Computed values

rev-vdW-DF2 run on CH2OH adsorbed on Ru(0001) precovered with 1.3 cod per nm², 1.59 nm² cell, cod: 1,5-cyclooctadiene finished: shortest adsorbate-to-substrate C–Ru bond distance = 2.12 angstrom, shortest adsorbate-to-substrate H–Ru bond distance = 1.99 angstrom, shortest adsorbate-to-substrate O–Ru bond distance = 2.29 angstrom, maximum C-H bond length within the adsorbate = 1.15 angstrom, C-O bond length of the adsorbed species = 1.48 angstrom, O-H bond length of the adsorbed species = 0.98 angstrom